formula	method	remark	bond dissociation energy at 0 K [eV]
Cl atom loss from gaseous ZrCl<sub>2</sub> to form ZrCl	r²SCAN-D4//ωB97X-D3(BJ)	not checked against measurements; a ground state's spin is unsure	5.29
gas-phase dissociation Ir(CO)(PMe3) → Ir(PMe3) + CO	B2GP-PLYP-D3(BJ)//ωB97X-D3(BJ)	not checked against measurements	2.41
F atom loss from gaseous FeOF<sub>2</sub> to form FeOF	r²SCAN-D4//ωB97X-D3(BJ)	not checked against measurements; the double hybrid and the other functionals disagree; a ground state's spin is unsure	4.05
reaction TaCl<sub>4</sub>(OAc)(g) → TaCl<sub>4</sub>(g) + OAc(g)	B2GP-PLYP-D3(BJ)//ωB97X-D3(BJ)	not checked against measurements	4.45